Simulation summary

At the LDA level, Ga1 In1 Te2 in No. 156 shows a theoretical E_gap of 0.17 eV.

According to r2SCAN, the As1 K1 Li2 (010) surface in No. 59 (9.9 Å film) has an electron affinity χ of 1.77 eV.

According to r2SCAN+SOC, Ta1 Ti1 W4 in No. 65 has a theoretical E_gap of 0.00 eV.

At the HISS level, C1 Ge1 in No. 187 shows a theoretical direct gap E_g,dir of 2.882 eV.

At the HSEsol level, a neutral N vacancy (site 1 of 2) in Ga6N2P3As in P3m1 (36-atom cell) shows a theoretical energy gap between occupied and unoccupied states of 0.000 eV and a maximum spin magnetic moment on a single atom of 0.071 μB.

At the r2SCAN level, InAlAs2 in P3m1 shows a theoretical E_gap of 1.08 eV.

At the HSE06 level, neutral gallium on the indium site (GaIn) (site 1 of 3) in Ga2 In3 P4 Sb1 in No. 1 (40-atom cell, from the pure elements) (remark: doubtful: it includes the strain energy of another functional's geometry) shows an energy of formation of -0.19 eV.

At the r2SCAN+SOC level, the Pt1 Sb1 Sr1 (11-20) surface in No. 187 (4.5 Å film) shows a work function Φ of 3.80 eV.

According to HSE06, a neutral Cd-on-Zn antisite (site 6 of 7) in CdZn7S6Se2 in P3m1 (48-atom cell, from the pure elements) (remark: doubtful: it includes the strain energy of another functional's geometry) has an energy of formation of 0.65 eV.

At the r2SCAN+SOC level, N2 Nb1 Zr1 in No. 186 shows an average DOS within approximately ±0.4 eV of the Fermi level of 0.365 states/eV per atom.

At the PBEsol level, the (110) surface of V9Mo2 in C2/m (4.0 Å film) shows a work function Φ of 4.11 eV.

At the r2SCAN+rVV10 level, a neutral nitrogen vacancy defect (VN) (site 1 of 4) in Al2 B5 N7 in No. 8 (70-atom cell, from the pure elements) shows an energy of formation of 4.91 eV.

At the PBEsol+DMFT level, the Ag4 Co1 Sc5 (110) surface in No. 123 (4.6 Å film) shows a theoretical E_gap of 0.00 eV.

At the HSE06 level, cadmium on the titanium site (CdTi) in Al1 Ti3 in No. 194 (1 in 18) (remark: doubtful: it includes the strain energy of another functional's geometry) shows a substitution energy of 0.93 eV.

At the PET-OMat-S (machine-learned potential) level, GaAlSb2 in Pca21 (remark: without LO-TO splitting) shows a top zone-centre optical mode of 285 1/cm.

According to r2SCAN, a neutral silver vacancy defect (VAg) (site 1 of 2) in Ag2 Cl6 Pb1 Sn1 in No. 146 (30-atom cell) has a mean outward NN displacement Δr around the defect of 0.149 Å and a maximum atomic displacement in the host lattice of 0.450 Å.

According to HSEsol, the (010) surface of TaNb2Mo3 in Amm2 (4.8 Å film) has a work function Φ of 3.76 eV.

At the SCAN+rVV10 level, the Cd1 Pb3 S2 Se2 (11-20) surface in No. 166 (8.3 Å film) shows a theoretical E_gap of 1.65 eV.

At the HSE06 level, the (100) surface of Ga3NPAs in Imm2 (7.4 Å film) shows a mean NN distance of 2.148 Å, a film thickness measured between the outermost atomic centers of 6.140 Å and a minimum distance between any two atoms of 1.914 Å.

According to r2SCAN, tellurium on the arsenic site (TeAs) in As1 Mg1 P1 Si1 in No. 24 (1 in 10) has a length of lattice vector a of 5.773 Å, a lattice constant b of 5.880 Å, a length of lattice vector c of 10.53 Å, an average distance from the dopant site to its 4 nearest neighbors of 2.722 Å and a per-atom volume change ΔV/V_0 of 1.230 %.

At the r2SCAN level, the (110) surface of Ga2NP in Pmc21 (15.2 Å film) shows a γ_surf of 0.74 J/m2.

According to HSE06, the full-Heusler Sr2AuBi (110) surface (13.9 Å film) has an electron affinity χ of 2.94 eV.

According to PET-MAD-S 1.6 (machine-learned potential), a neutral Ag-on-Au antisite (site 2 of 2) in Mg2Sc2Au2AgZn in P-4m2 (32-atom cell, from the pure elements) has an energy of formation of 1.09 eV.

At the HSEsol level, the Co3 Fe1 Pd2 (10-10) surface in No. 164 (6.8 Å film) shows a total magnetic moment per atom of 1.66 μ_B/atom.

At the HSE06 level, the Mg3 S2 Se1 (010) surface in No. 71 (10.6 Å film) shows a theoretical direct gap E_g,dir of 3.532 eV.

At the LDA level, the neutral lithium self-interstitial (Li_i) in Ir1 Li1 O6 Pb2 in No. 146 (30-atom cell) shows an average DOS within approximately ±0.4 eV of the Fermi level of 0.408 states/eV per atom.

At the PBEsol level, Be1 Os1 Si1 in No. 107 shows an average volume per atom of 11.3 Å³/atom.

At the r2SCAN level, Nb1 Ni17 in No. 187 (far pair) shows an average DOS within approximately ±0.4 eV of the Fermi level of 1.280 states/eV per atom, a near-E_F spin polarization of -68.83 %, a total spin magnetic moment of the cell of 17.68 μB and a maximum spin magnetic moment on a single atom of 0.719 μB.

According to HSE06, Ge4 Pd5 Pt4 in No. 87 (remark: doubtful: it includes the strain energy of another functional's geometry) has a ΔE_f of -0.60 eV/atom.

According to TM, Ba1 Fe1 P1 in No. 129 (remark: doubtful: it includes the strain energy of another functional's geometry) has a ΔE_f of -0.75 eV/atom.

At the HISS level, the S1 Se4 Sn5 (110) surface in No. 139 (11.8 Å film) shows a theoretical E_gap of 1.24 eV.

According to HSE06, the neutral rubidium self-interstitial (Rb_i) in F6 Rb3 Rh1 in No. 2 (30-atom cell) has a theoretical widest DOS gap near the Fermi level E_F of 2.974 eV, a theoretical energy gap between occupied and unoccupied states of 2.974 eV, a total spin magnetic moment of the cell of 1 μB and a maximum spin magnetic moment on a single atom of 0.861 μB.